## GaAl5As2Sb4 (space group P3m1), neutral Ga vacancy, 48-atom cell, from the pure elements
PET-OMat-S (machine-learned potential) results
formation energy: 1.98 eV

## Ti2PdCu2Zn2 (space group R-3m), neutral palladium on the zinc site, 28-atom supercell, elemental reference states
PET-OMat-S (machine-learned potential) results
formation energy: -0.09 eV

## Y2MnZrS6 (space group R3), neutral sulfur self-interstitial, 30-atom supercell, elemental reference states
N12 results
remark: doubtful: it includes the strain energy of another functional's geometry
formation energy: 0.51 eV

## ZrTa3C4 (space group I4/mmm), neutral tantalum monovacancy (site 1 of 2), 40-atom supercell, elemental reference states
OFR2 results
remark: doubtful: it includes the strain energy of another functional's geometry
formation energy: 4.57 eV

## GaAl3P2As2 (space group P3m1), neutral arsenic on the phosphorus site (next to 4 Al), 32-atom supercell, elemental reference states
DFT (LDA) results
remark: doubtful: it includes the strain energy of another functional's geometry
formation energy: 0.22 eV

## SrAg2Al3 (space group P6/mmm), neutral xenon in an interstitial position, 36-atom supercell, elemental reference states
PET-OMat-S (machine-learned potential) results
formation energy: 3.73 eV

## Eu2O2S (space group P-3m1), neutral copper in an interstitial position, 30-atom supercell, elemental reference states
DFT-PBEsol results
formation energy: 0.21 eV

## ZnTiNb2O8 (space group P2), neutral niobium monovacancy (4-fold site), 24-atom supercell, elemental reference states
DFT-r2SCAN results
formation energy: 16.86 eV